Computed values

crystal  symmetry  method  shear modulus [GPa]  Young's modulus [GPa]
Ca$_5$Zr$_3$Nb$_2$C$_4$O$_6$  R-3m, No. 166  DFT-r2SCAN  117  287
Cd$_2$InAsS$_2$  Cmc2$_1$, No. 36  r²SCAN+rVV10  19  52